Computed values

compound & case & method & remark & result \\
\hline
silver & niobium–vacancy pair, in the lowest form on its migration path & r2SCAN meta-GGA & a rival form or path lies close; the same calculation in PBEsol missed its lab check & trace of the relaxation volume tensor -2.9 Å³ \\
nitrogen dangling bond with three Ga neighbours plus an added F atom, near the interface of a HfO₂ on GaN(0001) stack & 1.2 Å into the GaN from interface 2, the N face, (000-1), of GaN against HfO2 & r2SCAN meta-GGA & one site in one model; the site was built around H, so may be tight; a lower structure may be missing; the passivant doesn't stay bonded at the defect; the defect moves or rebonds away from this site; not checked against measurements & F dissociation energy to an interstitial site 5.1 Å into GaN, EF at EV of GaN (positive if bound) 2.96 eV \\